Calculations on the 6-cation-layer free-standing (100) slab of C2/m θ-Al2O3 ((2×1) cell, 1 groups of 3 O, each group replaced by 2 N, on each face per 33 Å² cell, indexed on a 11.8 × 2.9 × 5.6 Å cell) with r2SCAN+rVV10 (remark: not checked against measurements) yield a σ_surf along the 5.81 Å cell vector (tension-positive convention) of 0.41 N/m, a surface stress f⊥ (perpendicular to the 5.81 Å cell edge, positive for tension) of 6.52 N/m and an absolute in-plane shear surface stress parallel to the 5.81 Å cell edge of 0.00 N/m.